First-principles data

Task: estimate the GGA-PBEsol result for a monoclinic AgYS2(100) slab (C2) (film thickness 16.6 Å).
Answer: CBM depth below vacuum 4.72 eV